| crystal | space group | case | method | remark | result |
|---|---|---|---|---|---|
| ZrPt7Si2 | I4/mmm | (100) surface, 4.0 Å film | r2SCAN+rVV10 | - | work function φ 5.1 eV |
| Pt$_{2}$Se$_{8}$SnTa | #6 | - | rev-vdW-DF2 | - | DOS within ~0.4 eV of E$_{F}$ 0.276 states/eV per atom |
| HfTiSi | P-62m | - | PBEsol | - | elastic constant C$_{33}$ 207.7 GPa; elastic constant C$_{44}$ 116.9 GPa; Poisson's ratio (Hill) 0.245; isotropic aggregate V$_{P}$ 5.754 km/s; transverse acoustic velocity v$_{T}$ in polycrystalline form 3.345 km/s; θ$_{D}$ from elastic constants 431.7 K |
| TiVO4 | P-1 | P substituting for O (site 3 of 4), 1 in 24 | r²SCAN | - | total spin magnetic moment of the cell 5 μ_B; max. atomic spin moment m$_{s}$ 0.788 μ_B |
| Co$_{3}$Cr$_{2}$Ni$_{3}$ | #69 | - | r²SCAN | doubtful: the cells may be in different spin or electronic states, so their differences needn't come from the stated change | net magnetization 1.0 μ_B/atom |
| FePtCu | Imm2 | (100) surface, 6.7 Å film | HSE06 | - | DOS within ~0.2 eV of E$_{F}$ 0.267 states/eV per atom; degree of spin polarisation around E$_{F}$ -12.33 %; max. atomic spin moment m$_{s}$ 3.512 μ_B |
| Co$_{4}$Ni$_{8}$Pt | #12 | - | r²SCAN | - | V/N 11 Å3/atom |
| SSe$_{7}$Sn$_{3}$Ta | #156 | Y$_{Ta}$ center, substituted fraction x = 1/4 | r2SCAN+SOC | doubtful: it includes the strain energy of another functional's geometry | energy of substitution -3.4 eV |
| MoTi$_{4}$ | #11 | - | rev-vdW-DF2 | doubtful: it includes the strain energy of another functional's geometry | formation energy 0.0 eV atom⁻¹ |
| Al$_{2}$O$_{6}$PbTi | #15 | H$_{i}^{0}$ center, relative to the pure elements, supercell of 40 atoms | SevenNet-l3i5+D3(BJ) (machine-learned potential) | - | energy of formation 0.5 eV |
| SbSe | #12 | Se$_{i}^{0}$ center, Sb-rich limit, 36-atom supercell | r2SCAN+D3(BJ) | - | energy of formation 0.8 eV |
| Al$_{4}$CuMo | #123 | Mo-site vanadium, substituted fraction x = 1/4 | optB88-vdW | - | DOS within ~0.4 eV of E$_{F}$ 0.556 states/eV per atom; degree of spin polarisation around E$_{F}$ 3.28 %; max. atomic spin moment m$_{s}$ 1.129 μ_B |